Calculations on BaGaAlS4 in P4/nbm with r2SCAN and r2SCAN+rVV10 yield a highest polar LO phonon frequency of 501 1/cm.

With r2SCAN and r2SCAN+rVV10, we obtain for BaAgAuSnSe4 in C2 a highest polar LO phonon frequency of 248 1/cm.

With r2SCAN, we obtain for KScS2 in R-3m a highest polar LO phonon frequency of 375 1/cm.

With r2SCAN, we obtain for Mg2ZnSe2S in Cmc21 a highest polar LO phonon frequency of 377 1/cm.

With r2SCAN, we obtain for AgNO3 in R3c a highest polar LO phonon frequency of 1420 1/cm.

With r2SCAN and r2SCAN+rVV10, we obtain for C16H6O8Pb2 in C2/m a highest polar LO phonon frequency of 3215 1/cm.

Calculations on KPb2(CO3)2F in P63/mmc with r2SCAN and r2SCAN+rVV10 yield a highest polar LO phonon frequency of 1511 1/cm.

With r2SCAN and r2SCAN+rVV10, we obtain for 2H-WS2 in P63/mmc a highest polar LO phonon frequency of 439 1/cm.

With r2SCAN, we obtain for BaSrSn in Pnma a highest polar LO phonon frequency of 130 1/cm.

With r2SCAN, we obtain for Zn2OS in I-42d a highest polar LO phonon frequency of 508 1/cm.

With r2SCAN and r2SCAN+rVV10, we obtain for Cs2Ag2TiS4 in P42/mcm a highest polar LO phonon frequency of 431 1/cm.

Calculations on AgGa(SeO4)2 in C2/m with r2SCAN yield a highest polar LO phonon frequency of 966 1/cm.

Calculations on NaLiB2N2H10 in P-1 with r2SCAN yield a highest polar LO phonon frequency of 3532 1/cm.

With r2SCAN, we obtain for CaMoO4 in C2/m (remark: has imaginary modes) a highest polar LO phonon frequency of 997 1/cm.

With r2SCAN+U and PBEsol+U, we obtain for BiMnSbO6 in P-31c a highest polar LO phonon frequency of 669 1/cm.

With r2SCAN and r2SCAN+rVV10, we obtain for Y5AgSe8 in F-43m a highest polar LO phonon frequency of 252 1/cm.